Simulation summary

dissociation of adsorbed SiClF3 into adsorbed SiClF2 and F on Ni/Si-terminated NiSi(010) (b < a < c setting) by optB88-vdW//rev-vdW-DF2 (remark: not checked against measurements) -> reaction energy with each species adsorbed separately -0.82 eV
MgCl2(10-14), ligand transfer Cl* + H(Me2amd) → Me2amd* + HCl (Me2amd = N,N'-dimethylacetamidinate), which hands Me2amd to a top Mg atom (originally bonded to 5 Cl), 1.56 nm² cell by rev-vdW-DF2//r2SCAN+rVV10 (remark: not checked against measurements; the product has a lower form) -> energy change of reaction, separated reactants to products after desorption 0.96 eV, E_des of the gaseous product 0.52 eV
amorphous Ta2O5 surface with an OH density of 4.7 nm⁻², reaction O-H* + MoO2(acac)2 → O-MoO2(acac)* + Hacac (MoO2(acac)2 = bis(acetylacetonato)dioxomolybdenum), 1.27 nm² supercell by optB88-vdW//r2SCAN+rVV10 (remark: not checked against measurements; one patch of a glass that a learned potential made; the slab has a lower form) -> ΔEr for forming the adsorbed products from the non-interacting reactants -2.25 eV, ΔEr for non-interacting reactants going to non-interacting products -1.01 eV, net reaction energy with reactants and products at infinite separation and the surface annealed -1.37 eV, by-product desorption energy 1.24 eV
dissociation of adsorbed SiClCH3 into adsorbed SiCH3 and an adsorbed Cl atom on Ni-terminated δ-Ni2Si(100) (axes b < a < c) by r2SCAN+rVV10//rev-vdW-DF2 (remark: not checked against measurements) -> reaction energy with each species adsorbed separately -0.19 eV
on Rh(211), the step BHOC(CH3)(CHC(CH3)(O))(a) → acac(a) + BH(a), acac: acetylacetonate by optB88-vdW//rev-vdW-DF2 (remark: not checked against measurements; a bond is so stretched that an adsorbate may be little more than its pieces) -> reaction energy with each species adsorbed separately -0.06 eV
Si(100)-(2×1):F with one F on each dimer atom, etch step (*Ge)SiF3 + HF(g) → *GeH + SiF4(g) (HF breaking the last Si-Ge back bond; once the site has reacted with 2 F2; Ge in place of two of the site's Si neighbours), 1.18 nm² surface cell by RPBE//r2SCAN+rVV10 (remark: not checked against measurements; other bonds change too) -> energy change of reaction, separated reactants to products after desorption -1.86 eV, reaction energy to the adsorbed products, referenced to the separated reactants, excluding desorption -1.54 eV, E_des of the gaseous product -0.32 eV
organosilicate glass (SiCOH) with 25% of its bridges as Si-CH2-Si (Si32C16O48H32 model), reaction Si-O + H2O → Si-OH + H-O of one molecule with one Si-O bond, lowest value found among bonds of this type by PBE0-D3(BJ) on r2SCAN+rVV10 geometries (remark: the same calculation in r2SCAN+rVV10 missed its lab check on reaction energies; the glass is a bond-switching model) -> ΔE_rxn (vs. free molecule + empty glass, negative = favourable) -0.34 eV
the reaction HCN* → CH* + N* on Ru(10-11) by r2SCAN+rVV10//rev-vdW-DF2 (remark: not checked against measurements) -> reaction energy with each species adsorbed separately -1.30 eV
otherwise clean Ge(001)-2×1, reaction GeH2* → Ge* + H2(g) (elimination from an adsorbed fragment; the group's H leaves with one of its own H atoms) bridging the two atoms of one dimer (Ge and Ge), 2.56 nm² cell by r2SCAN+rVV10 (remark: not checked against measurements; the surface rearranged as it relaxed) -> net reaction energy to the desorbed, separated products 0.66 eV, energy of reaction to the adsorbed products (desorption not included) 0.61 eV, product desorption energy 0.05 eV
bare Mo(110) slab, reaction ZnEt2 → ZnEt* + Et* (ZnEt2 = diethylzinc), 1.12 nm² supercell by r2SCAN+rVV10 (remark: not checked against measurements) -> ΔEr for forming the adsorbed products from the non-interacting reactants -2.75 eV
model native oxide of Mo: a-MoO3, 4.1 OH nm⁻², reaction O-H* + Hf(NMe2)4 → O-Hf(NMe2)3* + HNMe2 (Hf(NMe2)4 = tetrakis(dimethylamido)hafnium) at a full inhibitor layer of ethanol (bound by EtOH + OH* → C2H5O* + H2O; 3.4 per nm²), 1.46 nm² supercell by rev-vdW-DF2//r2SCAN+rVV10 (remark: not checked against measurements; may be too low, as electrons probably enter the slab's coarsely sampled conduction band; one patch of a glass that a learned potential made) -> ΔEr for non-interacting reactants going to non-interacting products -1.36 eV
x = 1.5 composition of a-SiOₓ modeled by Si44O66, reaction Si-Si + H2O → Si-OH + H-Si of one molecule with one Si-Si bond, at one 2.42 Å bond picked for a low transition state and for a low product, with the attacked Si bonded to 2 O and 2 Si, and the leaving Si to 2 O and 2 Si at angles of 102°, 111° and 117° to the bond by rev-vdW-DF2 on r2SCAN+rVV10 geometries (remark: the same calculation in r2SCAN+rVV10 missed its lab check on reaction energies; the glass is a bond-switching model) -> ΔE_rxn (vs. free molecule + empty glass, negative = favourable) -1.26 eV
otherwise H-passivated Si(001)-2×1 surface, reaction GeH3* + H* → GeH2* + H2(g) (elimination from an adsorbed fragment; the group's H leaves with the other site's H) at the two atoms of one dimer (Ge-GeH3 and Ge-H), 2.36 nm² surface cell by HSE06-D3(BJ)//r2SCAN+rVV10 (remark: not checked against measurements; the path's product lies well above the lowest) -> net reaction energy to the desorbed, separated products 2.24 eV, energy of reaction to the adsorbed products (desorption not included) 2.13 eV, product desorption energy 0.10 eV
amorphous WO3 with 4.1 OH per nm² (a model of tungsten's native oxide), reaction BuPO3H2 → PC4H11O3(H)* (in which the surface's O-H bond parts, with what it took from the surface in brackets; BuPO3H2 = butylphosphonic acid), 1.46 nm² cell by HSE06-D3(BJ)//r2SCAN+rVV10 (remark: not checked against measurements; one patch of a glass that a learned potential made) -> ΔEr for forming the adsorbed products from the non-interacting reactants -1.71 eV
SiH2N(CH3)2* dissociation to N(CH3)2* + SiH2* over the Ru/Si-terminated CsCl-type RuSi(110) slab by r2SCAN+rVV10//rev-vdW-DF2 (remark: not checked against measurements) -> reaction energy with each species adsorbed separately 1.12 eV
amorphous SiO2 surface with an OH density of 4.1 nm⁻², reaction [CHO2]* + Ru(EtCp)2 → EtCp* + [CHO2]Ru(EtCp) (Ru(EtCp)2 = bis(ethylcyclopentadienyl)ruthenium) at a full inhibitor layer of HCOOH (bound by HCOOH + OH* → CHO2* + H2O; 4.1 per nm²), less one molecule per cell,, 1.45 nm² supercell by optB88-vdW//r2SCAN+rVV10 (remark: not checked against measurements; one patch of a glass that a learned potential made; the separated products may be too high; the slab has a lower form) -> ΔEr for non-interacting reactants going to non-interacting products 2.22 eV